DFT results

## Cs₂Zn₂Cl₃Br₃ in #187
DFT-PBE results
effective mass of electrons: 0.37 m_e

## Sn₂Si₃Ge₅ in #119
PET-OMat-S (machine-learned potential) results
formation energy from the elements: 0.07 eV atom⁻¹